transition-state theory on rev-vdW-DF2//r2SCAN+rVV10 (no better than guessing on published processes) predicts that the initial uptake of tetrakis(dimethylamido)hafnium with no inhibitor on bare Ir(111) surface relative to amorphous HfO$_2$ with 6.7 OH nm⁻² (precursor gas at 10 Pa) (remark: this method missed its lab check on sticking probabilities; first steps on ideal surfaces, not a film's selectivity; one patch of a glass that a learned potential made; this approach missed its lab check on selectivity; uptake on Ir(111) may be too high) has a log10(R_Ir(111)/R_HfO$_2$) for uptake at 150 °C of 0.0, a log10(R_Ir(111)/R_HfO$_2$) for uptake at 250 °C of 0.0 and a log10(R_Ir(111)/R_HfO$_2$) for uptake at 350 °C of 0.2.